formula  symmetry  system  theory  calculated max. energy gap near EF [eV]  calculated energy gap between occupied and unoccupied states [eV]
InGa7P2As6  P1  neutral Ga vacancy (site 5 of 7), 32-atom cell  DFT-PBEsol  0.422  0.000